Simulation summary

Crystal; Symmetry; System; Method; Remark; Electron affinity [eV]; experiment
(100) MnCuCs₂Cl₆ surface; #139; 7.2 Å thin film; hybrid DFT (HSE06); -; 5.61; -
(001) tin(II) sulfide surface; #129; 17.2 Å thin film; DFT (LDA); -; 3.72; SnS (Pnma): electron affinity 3.65 eV (single crystal, 300 K, XPS and IPES)
lithium hexahydridoplatinate(IV); #225; (111) face, 7.6 Å thin film; TASK; -; 2.01; -
CoAsTe; P213; (001) surface, 14.8 Å film; SCAN+rVV10; -; 4.68; -
(100) PbCs₂F₂Cl₂ surface; #139; 7.3 Å thin film; hybrid DFT (HSE06); -; 1.16; -
(010) TaFeSr₂O₆ surface; #14; 5.6 Å thin film; DFT (r2SCAN); not the ground state; 2.53; -
(010) scandium(III) telluride surface; #15; 18.3 Å thin film; N12; -; 4.26; -
(010) AlIn₂As₃ surface; #44; 12.6 Å thin film; DFT-PBEsol; -; 4.07; -
(001) LaCa₂SbO₆ surface; #14; 12.3 Å thin film; DFT (r2SCAN); doubtful: the cells may differ in a second way, such as a distortion that only some of them made, so their differences needn't come from the stated change; 1.22; -
(0001) cadmium(II) oxide surface; #176; 3.7 Å thin film; hybrid DFT (HSE06); -; 3.90; -
(100) Sn₄PbS₅ surface; #79; 9.1 Å thin film; DFT (LDA); -; 3.80; -
(010) Li₂BrI surface; #8; 10.8 Å thin film; r2SCAN+D3(BJ)-ATM; -; 1.72; -
(110) Bi₂MgBa₂ surface; #36; 4.8 Å thin film; hybrid DFT (HSE06); -; 2.14; -
diindium tritelluride; #1; free-standing 2D crystal, layer number N = 1; rVV10; -; 4.47; -
(010) AlGaB₂P₄ surface; #8; 3.5 Å thin film; optB88-vdW; -; 4.28; -
silicon carbide; #160; free-standing 2D crystal, 2-layer; TASK; doubtful; 2.01; SiC (4H, P63mc): electron affinity 3.5 eV (300 K)
strontium iodide; #166; free-standing 2D crystal, layer number N = 1; rVV10; -; 2.85; -
(010) ZnMnF₄ surface; #14; 9.6 Å thin film; SOGGA; not the ground state; 4.48; -
WMoSSe3; -; sheet; MS0; doubtful; 4.09; -
(100) Al₅P₄Sb surface; #82; 8.8 Å thin film; hybrid DFT (HSE06); -; 4.36; -
MgCN2; R-3m; (10-10) surface, 7.5 Å film; DFT (LDA); -; 4.10; -
(110) Cd₂SeTe surface; #122; 8.9 Å thin film; HSEsol; -; 3.94; -
(001) indium tantalate surface; #12; 6.6 Å thin film; hybrid DFT (HSE06); -; 5.45; -
(010) gallium monoxide surface; #71; 4.0 Å thin film; PBEsol+D3; -; 3.12; -
LiSnBr3; R3c; (11-20) surface, 14.4 Å film; hybrid DFT (HSE06); -; 3.40; -
(001) CdBaO₂ surface; #62; 17.9 Å thin film; DFT-PBEsol; -; 4.14; -
(010) CdMg₅S₆ surface; #12; 5.5 Å thin film; DFT (LDA); -; 4.43; -
(010) Bi₂BaO₆ surface; #70; 6.1 Å thin film; optPBE-vdW; -; 5.08; -
(110) RhSrKH₆ surface; #216; 5.4 Å thin film; r2SCAN+D3(BJ)-ATM; -; 1.26; -
Cu2SiS3; Fdd2; (010) surface, 11.0 Å film; SG4; doubtful: the result may owe much to the strain of another method's geometry; 4.03; -
LiLa2O3H; Immm; (010) surface, 3.7 Å film; DFT (r2SCAN); -; 0.92; -
(010) TiGeN₂O surface; #9; 12.0 Å thin film; TM; -; 3.24; -